r²SCAN predicts that La₂RhPd intermetallic (space group P2₁/m, #11) has a real dielectric function ε_1(633 nm) of 5.1 and an imaginary part of the relative permittivity at 633 nm of 23.
r²SCAN gives Ti₂TaFe₃ intermetallic (space group P4/mmm, #123) a real dielectric function ε_1(633 nm) of 7.4 and an imaginary part of the relative permittivity at 633 nm of 29.
r²SCAN gives NbPd₁₂Sn₃ intermetallic (space group P4/mmm, #123) a real dielectric function ε_1(633 nm) of -4.5 and an imaginary part of the relative permittivity at 633 nm of 37.
r²SCAN gives A15 Zr₃Au a real dielectric function ε_1(633 nm) of -16 and an imaginary part of the relative permittivity at 633 nm of 25.
r²SCAN predicts that the hafnium titanium arsenide HfTiAs₂ (space group P3̄m1, #164) has a real dielectric function ε_1(633 nm) of 2.8 and an imaginary part of the relative permittivity at 633 nm of 13.
r²SCAN gives the manganese titanium nitride MnTiN₂ (space group I4₁/amd, #141) a real dielectric function ε_1(633 nm) of -2.3 and an imaginary part of the relative permittivity at 633 nm of 7.2.
r²SCAN predicts that Cu₃Ag₄ intermetallic (space group I4/mmm, #139) has a real dielectric function ε_1(633 nm) of -14 and an imaginary part of the relative permittivity at 633 nm of 3.8.
r²SCAN predicts that Y₂Pd₄Zn₃ intermetallic (space group Cmce, #64) has a real dielectric function ε_1(633 nm) of -5.5 and an imaginary part of the relative permittivity at 633 nm of 16.
r²SCAN gives LaPdZn₃ intermetallic (space group Cmcm, #63) a real dielectric function ε_1(633 nm) of -11 and an imaginary part of the relative permittivity at 633 nm of 20.
r²SCAN predicts that Sr5Au3 (space group I4/mcm) has a real dielectric function ε_1(633 nm) of -11 and an imaginary part of the relative permittivity at 633 nm of 10.
r²SCAN predicts that YAgZn₂ intermetallic (space group Fm3̄m, #225) has a real dielectric function ε_1(633 nm) of -7.4 and an imaginary part of the relative permittivity at 633 nm of 15.
r²SCAN predicts that MnRhZn2 (space group Fm-3m) has a real dielectric function ε_1(633 nm) of -1.0 and an imaginary part of the relative permittivity at 633 nm of 22.
r²SCAN predicts that Sr2MgIn7 (space group P-4m2) has a real dielectric function ε_1(633 nm) of -3.2 and an imaginary part of the relative permittivity at 633 nm of 29.
r²SCAN gives the platinum copper boride Pt₂CuB₂ (space group I4/mmm, #139) a real dielectric function ε_1(633 nm) of 12 and an imaginary part of the relative permittivity at 633 nm of 18.
r²SCAN predicts that Y₅P₄O (space group I4, #79) has a real dielectric function ε_1(633 nm) of 9.7 and an imaginary part of the relative permittivity at 633 nm of 5.7.
r²SCAN predicts that Sn₂SbO₆ (space group P4₂/mnm, #136) has a real dielectric function ε_1(633 nm) of 2.7 and an imaginary part of the relative permittivity at 633 nm of 3.1.